Compound, Case, Method, Remark, "ε(+4/+2) − E_VBM, a-In2O3 [eV]"
O vacancy with 2 added H atoms near the amorphous HfO2/amorphous In2O3 interface, "d_int = 1.0 Å (in a-HfO2, from interface #1)", HISS, one site in one model; one charge is only metastable; the passivant doesn't stay bonded at the defect; the same calculation in HSE06 missed its lab check, 2.98